DFT results

1. (001)-oriented Cs2HgF4 surface [I4/mmm, No. 139], 7.1 Å film: DFT (r2SCAN) IP 5.17 eV